First-principles data

Task: estimate the PBEsol result for the [11̄0] step on the (110) surface of copper in Fm3̄m (unreconstructed, one layer high, from the vicinal (7 7 -1) surface with terraces 12.5 Å wide, mean over the Cu atoms with 7 neighbours within 3.03 Å).
Answer: outward relaxation perpendicular to the vicinal surface relative to the bulk-terminated position -0.11 Å, average relative bond-length change Δd/d_bulk -1.8 % and centroid of the occupied d-projected DOS with respect to EF -2.40 eV

Task: estimate the r2SCAN result for a (111) slab of titanium nitride in Fm3̄m (17.1 Å slab, relaxed in the 1×1 cell, cut between atomic planes 1.22 Å apart, with N outermost on one side and Ti on the other, on the side cut with N outermost, for the outermost N atom) (remark: r2SCAN probably overstates the clean faces' magnetism).
Answer: vertical shift from the bulk lattice site (positive towards the vacuum) -0.23 Å, lateral displacement relative to the bulk-terminated position 0.00 Å, net Bader charge -1.34 e, shortest nitrogen-titanium distance 1.887 Å and atomic moment μat 0.00 μB

Q: What does r2SCAN give for the (01-12) surface of Ru in P63/mmc (15.8 Å slab, relaxed in the 1×1 cell, cut between atomic planes 0.53 Å apart, for the Ru atom 1.42 Å below the outermost atom)?
A: The vertical shift from the bulk lattice site (positive towards the vacuum) is 0.01 Å, the lateral displacement relative to the bulk-terminated position is 0.02 Å, the net Bader charge is -0.01 e and the nearest-neighbour Ru-Ru distance is 2.594 Å.

Q: What does PBEsol give for the step along [011] on the Al-terminated (100) surface of ruthenium aluminide in Pm3̄m (unreconstructed, one layer high, from the vicinal (6 -1 1) surface with terraces 12.6 Å wide, second lowest-energy edge termination in PBEsol at midway chemical potentials, whose least coordinated atom is Al with 4 neighbours, with 1 more Al atom per period than the crystal and its terraces would have, for the Ru atom with 11 neighbours within 3.09 Å)?
A: The outward relaxation perpendicular to the vicinal surface relative to the bulk-terminated position is 0.04 Å, the average relative bond-length change Δd/d_bulk is -1.4 % and the centroid of the occupied d-projected DOS with respect to EF is -2.66 eV.

Q: What does r2SCAN give for a (310) slab of nickel monoaluminide in Pm3̄m (15.4 Å slab, relaxed in the 1×1 cell, cut between atomic planes 0.90 Å apart, with Ni and Al outermost on both sides, for the Ni atom 0.09 Å below the outermost atom) (remark: r2SCAN probably overstates the clean faces' magnetism)?
A: The vertical shift from the bulk lattice site (positive towards the vacuum) is -0.16 Å, the lateral displacement relative to the bulk-terminated position is 0.12 Å, the net Bader charge is -1.30 e and the shortest nickel-aluminum distance is 2.354 Å.

Q: What does PBEsol give for the type A step (close-packed edge, {100}-type riser) between (111) terraces of nickel disilicide (fluorite structure, unreconstructed, terrace ending in a whole Si-Ni-Si layer, one layer high, from the vicinal (335) surface with terraces 12.1 Å wide, second lowest-energy edge termination in PBEsol at midway chemical potentials, whose least coordinated atom is Si with 5 neighbours, with 1 more Si atom per period than the crystal and its terraces would have, for the Si atom with 8 neighbours within 2.80 Å)?
A: The outward relaxation perpendicular to the vicinal surface relative to the bulk-terminated position is 0.09 Å and the average relative bond-length change Δd/d_bulk is 0.5 %.